Relaxed structures from a DFT study of a neutral N atom on Si's site in clean Si(001)-2×1, strained by −3.0% in its plane

They can include metastable forms and reference structures, such as a clean host or a free molecule. Learned potentials proposed many of the starting structures, and made any amorphous part.

A slab (H32NSi223, net moment 1 μB), relaxed in r2SCAN+rVV10 with the first 64 atoms held:
256
Lattice="14.9135 0 0 0 14.9135 0 0 0 32.5" pbc="T T F"
H 1.111 1.864 6
H 2.618 1.864 6
H 4.839 1.864 6
H 6.346 1.864 6
H 8.568 1.864 6
H 10.074 1.864 6
H 12.296 1.864 6
H 13.803 1.864 6
H 1.111 5.593 6
H 2.618 5.593 6
H 4.839 5.593 6
H 6.346 5.593 6
H 8.568 5.593 6
H 10.074 5.593 6
H 12.296 5.593 6
H 13.803 5.593 6
H 1.111 9.321 6
H 2.618 9.321 6
H 4.839 9.321 6
H 6.346 9.321 6
H 8.568 9.321 6
H 10.074 9.321 6
H 12.296 9.321 6
H 13.803 9.321 6
H 1.111 13.049 6
H 2.618 13.049 6
H 4.839 13.049 6
H 6.346 13.049 6
H 8.568 13.049 6
H 10.074 13.049 6
H 12.296 13.049 6
H 13.803 13.049 6
Si 0 1.864 6.993
Si 3.728 1.864 6.993
Si 7.457 1.864 6.993
Si 11.185 1.864 6.993
Si 0 5.593 6.993
Si 3.728 5.593 6.993
Si 7.457 5.593 6.993
Si 11.185 5.593 6.993
Si 0 9.321 6.993
Si 3.728 9.321 6.993
Si 7.457 9.321 6.993
Si 11.185 9.321 6.993
Si 0 13.049 6.993
Si 3.728 13.049 6.993
Si 7.457 13.049 6.993
Si 11.185 13.049 6.993
Si 0 0 8.38
Si 3.728 0 8.38
Si 7.457 0 8.38
Si 11.185 0 8.38
Si 0 3.728 8.38
Si 3.728 3.728 8.38
Si 7.457 3.728 8.38
Si 11.185 3.728 8.38
Si 0 7.457 8.38
Si 3.728 7.457 8.38
Si 7.457 7.457 8.38
Si 11.185 7.457 8.38
Si 0 11.185 8.38
Si 3.728 11.185 8.38
Si 7.457 11.185 8.38
Si 11.185 11.185 8.38
Si 1.863 0 9.764
Si 5.593 0 9.771
Si 9.322 0 9.764
Si 13.05 0.001 9.77
Si 1.863 3.727 9.765
Si 5.592 3.728 9.772
Si 9.321 3.728 9.764
Si 13.05 3.729 9.771
Si 1.863 7.456 9.765
Si 5.593 7.456 9.772
Si 9.322 7.456 9.764
Si 13.05 7.456 9.772
Si 1.862 11.185 9.765
Si 5.592 11.186 9.772
Si 9.321 11.186 9.765
Si 13.05 11.187 9.772
Si 9.322 1.863 11.148
Si 1.861 5.591 11.15
Si 1.861 9.32 11.15
Si 9.323 9.321 11.148
Si 1.858 13.051 11.15
Si 1.861 1.862 11.15
Si 5.592 1.863 11.163
Si 13.05 1.865 11.161
Si 5.593 5.592 11.164
Si 9.323 5.592 11.15
Si 13.051 5.592 11.164
Si 5.592 9.321 11.162
Si 13.051 9.321 11.162
Si 5.592 13.05 11.164
Si 9.324 13.051 11.151
Si 13.054 13.053 11.163
Si 0.004 1.862 12.548
Si 3.718 1.862 12.544
Si 7.466 1.863 12.543
Si 11.179 1.863 12.544
Si 3.718 5.59 12.543
Si 7.466 5.591 12.545
Si 11.18 5.591 12.546
Si 0.006 9.321 12.549
Si 3.718 9.32 12.543
Si 7.466 9.322 12.542
Si 11.18 9.32 12.543
Si 3.715 13.051 12.54
Si 7.467 13.053 12.544
Si 11.184 13.051 12.545
Si 0.007 5.59 12.55
Si 0.007 13.057 12.555
Si 7.468 0.002 13.937
Si 11.175 0.001 13.935
Si 0.017 3.723 13.94
Si 3.717 3.726 13.933
Si 7.478 3.725 13.932
Si 11.181 3.725 13.934
Si 0.007 7.455 13.94
Si 3.707 7.455 13.931
Si 7.469 7.458 13.93
Si 11.172 7.457 13.933
Si 0.013 11.188 13.937
Si 3.712 11.187 13.927
Si 7.478 11.188 13.93
Si 11.184 11.185 13.93
Si 3.702 14.911 13.933
Si 0.003 0.008 13.952
Si 5.581 -0.001 15.288
Si 9.325 -0.001 15.347
Si 13.037 0.002 15.322
Si 5.598 3.723 15.29
Si 9.331 3.723 15.347
Si 13.055 3.717 15.305
Si 5.587 7.457 15.287
Si 9.32 7.457 15.344
Si 13.043 7.451 15.306
Si 1.865 11.191 15.349
Si 5.593 11.192 15.281
Si 9.335 11.191 15.34
Si 13.054 11.18 15.308
Si 1.858 0.015 15.363
Si 1.87 3.724 15.353
Si 1.859 7.457 15.353
Si 5.584 1.859 16.67
Si 9.337 1.859 16.748
Si 13.048 1.867 16.71
Si 1.865 5.588 16.749
Si 5.599 5.59 16.662
Si 9.329 5.59 16.74
Si 13.05 5.581 16.681
Si 1.855 9.326 16.747
Si 5.583 9.33 16.654
Si 9.333 9.328 16.733
Si 13.054 9.313 16.691
Si 9.327 13.049 16.748
Si 13.032 13.041 16.692
Si 1.848 13.056 16.748
Si 5.588 13.051 16.666
Si 1.881 1.876 16.777
Si 7.423 1.841 18.072
Si 3.788 1.899 18.138
Si 11.216 1.863 18.14
Si 14.889 1.863 18.126
Si 3.776 5.598 18.089
Si 7.427 5.589 18.084
Si 11.221 5.576 18.107
Si 14.879 5.58 18.104
Si 3.76 9.346 18.085
Si 7.419 9.345 18.057
Si 11.22 9.313 18.108
Si 14.881 9.308 18.123
Si 11.208 13.035 18.132
Si 14.862 13.035 18.11
Si 3.755 13.082 18.083
Si 7.421 13.051 18.086
Si 7.388 3.7 19.447
Si 7.431 7.484 19.427
Si 3.818 0.015 19.501
Si 11.207 3.735 19.533
Si 14.859 3.732 19.514
Si 3.82 3.779 19.536
Si 11.278 7.44 19.489
Si 14.889 7.431 19.506
Si 3.798 7.472 19.454
Si 3.728 11.222 19.461
Si 7.36 11.19 19.472
Si 11.19 11.158 19.522
Si 14.801 11.174 19.511
Si 7.429 14.905 19.48
Si 11.261 14.901 19.524
Si 14.878 14.897 19.499
Si 9.337 7.407 20.727
Si 1.893 -0.001 20.771
Si 9.252 3.664 20.789
Si 1.88 3.765 20.787
Si 1.911 7.447 20.773
Si 9.249 11.122 20.79
Si 1.819 11.21 20.765
Si 9.331 14.863 20.791
Si 5.627 7.509 20.903
Si 5.529 11.257 20.936
Si 5.642 0.03 20.986
Si 13.035 3.71 20.997
Si 5.663 3.788 21.024
Si 13.081 7.428 20.995
Si 12.991 11.142 21.023
Si 13.087 14.887 21.009
Si 1.899 1.876 22.114
Si 9.152 5.551 22.106
Si 1.83 9.332 22.103
Si 9.337 1.806 22.171
Si 2.008 5.611 22.192
Si 9.254 9.233 22.156
Si 9.294 12.987 22.152
Si 1.854 13.06 22.164
Si 5.524 9.382 22.305
Si 13.079 1.845 22.424
Si 5.647 1.894 22.414
Si 13.041 5.567 22.423
Si 5.947 5.724 22.373
Si 13.036 13.015 22.437
Si 5.588 13.082 22.416
Si 13.003 9.261 22.453
N 7.631 5.97 23.04
Si 10.976 5.6 23.62
Si 3.608 9.268 23.635
Si 11.116 1.687 23.691
Si 3.671 1.792 23.658
Si 0.148 1.972 23.679
Si 7.578 2.011 23.744
Si 0.144 5.458 23.713
Si 3.909 5.773 23.728
Si 11.009 9.084 23.723
Si 0.088 9.398 23.691
Si 7.399 9.416 23.669
Si 0.079 12.909 23.738
Si 7.534 12.918 23.721
Si 11.065 13.082 23.712
Si 3.64 13.223 23.72
Si 8.209 7.298 24.044
Si 2.879 3.817 24.415
Si 1.051 7.433 24.438
Si 10.153 11.088 24.448
Si 2.726 11.24 24.436
Si 1.011 14.894 24.447
Si 8.476 14.911 24.464
Si 10.243 3.635 24.568
Si 10.305 7.281 25.135
Si 3.214 0.068 25.234
Si 0.669 3.717 25.217
Si 8.02 3.866 25.182
Si 3.269 7.525 25.199
Si 0.532 11.145 25.239
Si 7.948 11.115 25.226
Si 10.671 14.853 25.227

A slab (H32NSi223, net moment 1 μB), relaxed in r2SCAN+rVV10 with the first 64 atoms held:
256
Lattice="14.9135 0 0 0 14.9135 0 0 0 32.5" pbc="T T F"
H 1.111 1.864 6
H 2.618 1.864 6
H 4.839 1.864 6
H 6.346 1.864 6
H 8.568 1.864 6
H 10.074 1.864 6
H 12.296 1.864 6
H 13.803 1.864 6
H 1.111 5.593 6
H 2.618 5.593 6
H 4.839 5.593 6
H 6.346 5.593 6
H 8.568 5.593 6
H 10.074 5.593 6
H 12.296 5.593 6
H 13.803 5.593 6
H 1.111 9.321 6
H 2.618 9.321 6
H 4.839 9.321 6
H 6.346 9.321 6
H 8.568 9.321 6
H 10.074 9.321 6
H 12.296 9.321 6
H 13.803 9.321 6
H 1.111 13.049 6
H 2.618 13.049 6
H 4.839 13.049 6
H 6.346 13.049 6
H 8.568 13.049 6
H 10.074 13.049 6
H 12.296 13.049 6
H 13.803 13.049 6
Si 0 1.864 6.993
Si 3.728 1.864 6.993
Si 7.457 1.864 6.993
Si 11.185 1.864 6.993
Si 0 5.593 6.993
Si 3.728 5.593 6.993
Si 7.457 5.593 6.993
Si 11.185 5.593 6.993
Si 0 9.321 6.993
Si 3.728 9.321 6.993
Si 7.457 9.321 6.993
Si 11.185 9.321 6.993
Si 0 13.049 6.993
Si 3.728 13.049 6.993
Si 7.457 13.049 6.993
Si 11.185 13.049 6.993
Si 0 0 8.38
Si 3.728 0 8.38
Si 7.457 0 8.38
Si 11.185 0 8.38
Si 0 3.728 8.38
Si 3.728 3.728 8.38
Si 7.457 3.728 8.38
Si 11.185 3.728 8.38
Si 0 7.457 8.38
Si 3.728 7.457 8.38
Si 7.457 7.457 8.38
Si 11.185 7.457 8.38
Si 0 11.185 8.38
Si 3.728 11.185 8.38
Si 7.457 11.185 8.38
Si 11.185 11.185 8.38
Si 1.863 -0.001 9.764
Si 5.593 0 9.771
Si 9.322 -0.001 9.764
Si 13.05 0 9.771
Si 1.863 3.728 9.765
Si 5.592 3.728 9.772
Si 9.321 3.728 9.764
Si 13.05 3.729 9.772
Si 1.864 7.458 9.765
Si 5.593 7.457 9.772
Si 9.322 7.457 9.764
Si 13.05 7.457 9.771
Si 1.863 11.185 9.764
Si 5.592 11.185 9.771
Si 9.321 11.186 9.764
Si 13.05 11.186 9.772
Si 1.861 1.862 11.15
Si 9.322 1.863 11.149
Si 1.861 5.593 11.149
Si 9.323 5.593 11.149
Si 9.323 9.322 11.149
Si 1.857 13.049 11.149
Si 5.592 1.863 11.163
Si 13.05 1.863 11.162
Si 5.592 5.593 11.163
Si 13.051 5.593 11.163
Si 1.862 9.322 11.151
Si 5.592 9.322 11.164
Si 13.05 9.322 11.162
Si 5.593 13.049 11.163
Si 9.324 13.049 11.15
Si 13.054 13.05 11.164
Si 0.006 1.861 12.548
Si 3.718 1.861 12.544
Si 7.466 1.861 12.543
Si 11.179 1.862 12.544
Si 0.007 5.593 12.549
Si 3.718 5.593 12.543
Si 7.466 5.593 12.544
Si 11.18 5.593 12.545
Si 0.006 9.323 12.549
Si 3.718 9.324 12.546
Si 7.466 9.324 12.543
Si 11.18 9.322 12.545
Si 3.715 13.05 12.537
Si 7.467 13.05 12.543
Si 11.184 13.05 12.544
Si 0.007 13.049 12.556
Si 0.006 0.002 13.947
Si 0.017 3.725 13.936
Si 3.715 3.727 13.929
Si 7.477 3.726 13.929
Si 11.18 3.727 13.931
Si 0.008 7.459 13.938
Si 3.707 7.458 13.932
Si 7.469 7.459 13.93
Si 11.172 7.458 13.933
Si 0.012 11.183 13.947
Si 3.712 11.192 13.931
Si 7.478 11.187 13.934
Si 11.184 11.187 13.934
Si 3.703 14.908 13.931
Si 7.469 14.912 13.935
Si 11.175 14.912 13.934
Si 13.041 -0.001 15.315
Si 5.596 3.725 15.284
Si 9.331 3.725 15.343
Si 13.055 3.723 15.301
Si 5.587 7.462 15.288
Si 9.32 7.46 15.345
Si 13.044 7.459 15.304
Si 5.593 11.198 15.287
Si 9.335 11.192 15.345
Si 13.05 11.181 15.317
Si 5.582 14.905 15.287
Si 9.324 14.906 15.346
Si 1.859 0.001 15.359
Si 1.869 3.725 15.35
Si 1.858 7.46 15.353
Si 1.868 11.185 15.357
Si 5.582 1.857 16.657
Si 9.336 1.858 16.738
Si 13.051 1.867 16.695
Si 1.86 5.59 16.746
Si 5.594 5.592 16.656
Si 9.326 5.592 16.737
Si 13.051 5.589 16.677
Si 5.583 9.335 16.657
Si 9.334 9.328 16.739
Si 13.048 9.314 16.7
Si 13.033 13.047 16.699
Si 5.594 13.052 16.681
Si 1.872 1.867 16.761
Si 1.87 9.321 16.759
Si 1.847 13.049 16.758
Si 9.327 13.049 16.756
Si 7.419 1.838 18.057
Si 3.779 1.878 18.113
Si 11.219 1.862 18.121
Si 14.886 1.862 18.115
Si 3.77 5.599 18.084
Si 7.421 5.591 18.077
Si 11.222 5.588 18.099
Si 14.877 5.585 18.105
Si 3.776 9.324 18.11
Si 11.215 9.314 18.125
Si 14.886 9.319 18.118
Si 7.419 9.358 18.059
Si 7.428 13.05 18.106
Si 11.21 13.044 18.139
Si 14.859 13.042 18.123
Si 3.756 13.054 18.093
Si 7.382 3.697 19.427
Si 7.422 7.489 19.414
Si 3.798 0.001 19.485
Si 7.431 0.007 19.487
Si 11.254 0.006 19.526
Si 11.218 3.735 19.502
Si 14.852 3.727 19.505
Si 3.79 3.759 19.496
Si 3.828 7.445 19.489
Si 11.266 7.435 19.505
Si 14.904 7.445 19.497
Si 3.752 11.198 19.488
Si 7.38 11.188 19.496
Si 11.2 11.172 19.529
Si 14.809 11.177 19.519
Si 14.859 14.911 19.508
Si 9.262 3.703 20.745
Si 9.306 7.465 20.73
Si 1.878 -0.001 20.766
Si 9.333 0.012 20.807
Si 1.871 3.754 20.777
Si 1.921 7.452 20.779
Si 1.829 11.195 20.773
Si 9.274 11.159 20.817
Si 5.624 3.748 20.969
Si 13.027 3.711 20.986
Si 5.669 7.479 20.953
Si 13.098 7.458 20.978
Si 5.557 11.207 20.974
Si 12.998 11.158 21.031
Si 5.619 14.907 20.961
Si 13.065 14.911 21.027
Si 1.86 1.872 22.116
Si 9.156 5.587 22.058
Si 1.848 9.327 22.131
Si 9.291 1.889 22.196
Si 2.014 5.602 22.174
Si 9.266 9.273 22.172
Si 9.296 13.046 22.153
Si 1.847 13.058 22.15
Si 5.573 1.864 22.356
Si 5.937 5.622 22.373
Si 13.08 5.585 22.374
Si 5.576 9.339 22.376
Si 13.023 13.036 22.446
Si 5.584 13.065 22.411
Si 13.033 1.874 22.458
Si 13.005 9.276 22.457
N 7.656 5.644 23.149
Si 11.015 5.655 23.531
Si 3.635 1.757 23.656
Si 0.116 1.988 23.7
Si 7.458 2.16 23.694
Si 0.16 5.472 23.692
Si 3.902 5.727 23.724
Si 11.02 9.048 23.725
Si 3.634 9.227 23.669
Si 7.489 9.246 23.695
Si 0.087 9.411 23.705
Si 0.077 12.923 23.724
Si 7.533 12.995 23.708
Si 11.048 13.103 23.72
Si 3.628 13.192 23.699
Si 11.074 1.705 23.782
Si 10.12 3.731 24.355
Si 2.854 3.782 24.412
Si 1.054 7.447 24.443
Si 10.177 11.074 24.433
Si 2.739 11.202 24.442
Si 0.999 14.907 24.445
Si 8.389 0.159 24.474
Si 8.05 7.016 24.485
Si 7.816 4.375 24.688
Si 7.977 11.107 25.14
Si 3.203 0.031 25.228
Si 0.647 3.738 25.222
Si 10.37 7.233 25.163
Si 3.273 7.476 25.21
Si 0.54 11.164 25.234
Si 10.59 14.865 25.259

A slab (H32NSi223, net moment 1 μB), relaxed in r2SCAN+rVV10 with the first 64 atoms held:
256
Lattice="14.9135 0 0 0 14.9135 0 0 0 32.5" pbc="T T F"
H 1.111 1.864 6
H 2.618 1.864 6
H 4.839 1.864 6
H 6.346 1.864 6
H 8.568 1.864 6
H 10.074 1.864 6
H 12.296 1.864 6
H 13.803 1.864 6
H 1.111 5.593 6
H 2.618 5.593 6
H 4.839 5.593 6
H 6.346 5.593 6
H 8.568 5.593 6
H 10.074 5.593 6
H 12.296 5.593 6
H 13.803 5.593 6
H 1.111 9.321 6
H 2.618 9.321 6
H 4.839 9.321 6
H 6.346 9.321 6
H 8.568 9.321 6
H 10.074 9.321 6
H 12.296 9.321 6
H 13.803 9.321 6
H 1.111 13.049 6
H 2.618 13.049 6
H 4.839 13.049 6
H 6.346 13.049 6
H 8.568 13.049 6
H 10.074 13.049 6
H 12.296 13.049 6
H 13.803 13.049 6
Si 0 1.864 6.993
Si 3.728 1.864 6.993
Si 7.457 1.864 6.993
Si 11.185 1.864 6.993
Si 0 5.593 6.993
Si 3.728 5.593 6.993
Si 7.457 5.593 6.993
Si 11.185 5.593 6.993
Si 0 9.321 6.993
Si 3.728 9.321 6.993
Si 7.457 9.321 6.993
Si 11.185 9.321 6.993
Si 0 13.049 6.993
Si 3.728 13.049 6.993
Si 7.457 13.049 6.993
Si 11.185 13.049 6.993
Si 0 0 8.38
Si 3.728 0 8.38
Si 7.457 0 8.38
Si 11.185 0 8.38
Si 0 3.728 8.38
Si 3.728 3.728 8.38
Si 7.457 3.728 8.38
Si 11.185 3.728 8.38
Si 0 7.457 8.38
Si 3.728 7.457 8.38
Si 7.457 7.457 8.38
Si 11.185 7.457 8.38
Si 0 11.185 8.38
Si 3.728 11.185 8.38
Si 7.457 11.185 8.38
Si 11.185 11.185 8.38
Si 1.863 0 9.764
Si 5.593 0 9.771
Si 9.322 -0.001 9.764
Si 13.05 0 9.771
Si 1.863 3.727 9.765
Si 5.592 3.728 9.772
Si 9.321 3.728 9.764
Si 13.05 3.729 9.771
Si 1.863 7.456 9.764
Si 5.593 7.457 9.772
Si 9.322 7.456 9.764
Si 13.05 7.457 9.771
Si 1.862 11.185 9.765
Si 5.592 11.186 9.772
Si 9.322 11.186 9.764
Si 13.05 11.187 9.772
Si 1.86 1.862 11.15
Si 9.323 1.863 11.148
Si 1.861 5.592 11.15
Si 9.323 5.592 11.15
Si 1.861 9.321 11.149
Si 9.323 9.321 11.148
Si 1.857 13.05 11.15
Si 5.592 1.863 11.163
Si 13.05 1.865 11.161
Si 5.592 5.592 11.164
Si 13.052 5.593 11.164
Si 5.592 9.322 11.163
Si 13.051 9.321 11.162
Si 5.592 13.05 11.164
Si 9.325 13.05 11.151
Si 13.055 13.051 11.164
Si 0.004 1.862 12.548
Si 3.717 1.862 12.543
Si 7.466 1.862 12.543
Si 11.18 1.863 12.544
Si 3.718 5.592 12.543
Si 7.466 5.592 12.544
Si 11.181 5.592 12.546
Si 0.006 9.321 12.549
Si 3.717 9.321 12.542
Si 7.466 9.323 12.542
Si 11.18 9.321 12.543
Si 3.714 13.051 12.539
Si 7.467 13.051 12.544
Si 11.184 13.051 12.545
Si 0.008 5.591 12.551
Si 0.007 13.053 12.557
Si 7.469 0.001 13.936
Si 11.175 0.001 13.935
Si 0.017 3.725 13.939
Si 3.715 3.726 13.931
Si 7.479 3.726 13.931
Si 11.182 3.726 13.933
Si 0.008 7.457 13.94
Si 3.706 7.457 13.931
Si 7.469 7.458 13.93
Si 11.173 7.458 13.933
Si 0.013 11.183 13.942
Si 3.709 11.188 13.927
Si 7.478 11.187 13.932
Si 11.184 11.185 13.932
Si 3.701 14.911 13.932
Si 0.004 0.006 13.95
Si 13.039 0.001 15.32
Si 5.597 3.723 15.286
Si 9.332 3.724 15.345
Si 13.055 3.72 15.305
Si 5.587 7.459 15.286
Si 9.321 7.458 15.344
Si 13.044 7.454 15.307
Si 5.59 11.192 15.28
Si 9.335 11.19 15.342
Si 13.052 11.178 15.313
Si 5.581 14.911 15.286
Si 9.325 14.911 15.347
Si 1.858 0.012 15.362
Si 1.87 3.726 15.353
Si 1.859 7.46 15.354
Si 1.866 11.187 15.354
Si 5.586 1.859 16.665
Si 9.338 1.86 16.745
Si 13.051 1.867 16.705
Si 1.864 5.592 16.748
Si 5.596 5.59 16.657
Si 9.331 5.591 16.739
Si 13.051 5.585 16.681
Si 5.583 9.331 16.655
Si 9.335 9.327 16.737
Si 13.051 9.312 16.697
Si 5.584 13.049 16.665
Si 9.327 13.048 16.749
Si 13.031 13.042 16.694
Si 1.878 1.875 16.772
Si 1.864 9.323 16.757
Si 1.841 13.055 16.75
Si 7.423 1.84 18.067
Si 3.787 1.893 18.129
Si 11.219 1.862 18.133
Si 14.889 1.867 18.124
Si 3.774 5.599 18.087
Si 7.425 5.589 18.076
Si 11.223 5.58 18.106
Si 14.88 5.585 18.106
Si 3.772 9.332 18.102
Si 7.419 9.35 18.058
Si 11.217 9.309 18.12
Si 14.884 9.316 18.123
Si 7.417 13.049 18.081
Si 11.208 13.037 18.134
Si 14.857 13.044 18.118
Si 3.75 13.072 18.081
Si 7.388 3.703 19.438
Si 7.429 7.483 19.418
Si 3.803 0.008 19.489
Si 11.219 3.734 19.522
Si 14.86 3.735 19.513
Si 3.811 3.775 19.521
Si 11.274 7.435 19.503
Si 14.898 7.44 19.504
Si 3.821 7.455 19.479
Si 3.733 11.215 19.468
Si 7.362 11.194 19.474
Si 11.19 11.162 19.527
Si 14.801 11.18 19.516
Si 7.425 14.902 19.473
Si 11.258 14.906 19.524
Si 14.864 14.909 19.508
Si 9.318 7.4 20.732
Si 1.884 0.003 20.769
Si 9.261 3.655 20.765
Si 1.881 3.762 20.785
Si 1.919 7.449 20.776
Si 9.249 11.133 20.795
Si 1.821 11.206 20.767
Si 9.325 14.864 20.786
Si 5.662 7.481 20.937
Si 5.536 11.245 20.944
Si 5.627 0.012 20.963
Si 13.039 3.715 20.998
Si 5.653 3.773 21.003
Si 13.092 7.441 20.993
Si 12.99 11.158 21.03
Si 13.072 14.911 21.024
Si 1.881 1.876 22.12
Si 9.212 5.531 22.094
Si 9.257 9.234 22.145
Si 1.838 9.331 22.113
Si 9.326 1.807 22.16
Si 2.026 5.609 22.186
Si 9.293 12.998 22.16
Si 1.849 13.061 22.156
Si 5.534 9.368 22.316
Si 5.618 1.876 22.375
Si 13.075 5.579 22.411
Si 5.966 5.67 22.402
Si 13.026 13.035 22.444
Si 5.586 13.08 22.412
Si 13.044 1.869 22.452
Si 13.012 9.274 22.455
N 7.687 5.791 23.163
Si 11.019 5.615 23.596
Si 3.618 9.255 23.648
Si 3.662 1.777 23.652
Si 11.06 1.782 23.714
Si 0.128 1.987 23.69
Si 7.535 2.118 23.683
Si 0.17 5.465 23.707
Si 3.918 5.753 23.734
Si 11.009 9.124 23.707
Si 0.093 9.407 23.703
Si 7.417 9.395 23.668
Si 0.078 12.922 23.73
Si 7.533 12.987 23.718
Si 11.059 13.137 23.728
Si 3.634 13.215 23.707
Si 8.271 7.277 24.06
Si 2.88 3.8 24.418
Si 1.064 7.442 24.442
Si 10.157 11.135 24.44
Si 2.732 11.23 24.437
Si 1.005 14.908 24.444
Si 8.442 0.115 24.463
Si 10.24 3.743 24.675
Si 7.895 4.212 24.844
Si 10.364 7.301 25.115
Si 10.637 0.009 25.223
Si 3.209 0.056 25.228
Si 0.673 3.727 25.223
Si 3.284 7.509 25.206
Si 7.953 11.143 25.2
Si 0.537 11.161 25.237
